| Formula | Space group | System | Functional | Remark | Result |
|---|---|---|---|---|---|
| KTlI2 | R3m, no. 160 | - | HSE06 | - | volume 45.7 Å³ per atom |
| CaZn2SeO6 | R3, no. 146 | - | r2SCAN | doubtful | hole mass (harmonic mean over directions) 5.146 m_e |
| LN-type ZnTiO3 | - | +1.6% [1-100] uniaxial strain, lateral dimensions fixed | PBEsol | - | lowest optical phonon at the zone centre (negative if imaginary) 117.4 cm⁻¹; mean electronic relative permittivity 6.143; long-wavelength refractive index (mean over directions) 2.478 |
| In4AuSbAs4 | Imm2 | - | MACE-MPA-0 (machine-learned potential) | - | volume 29.9 Å³ per atom |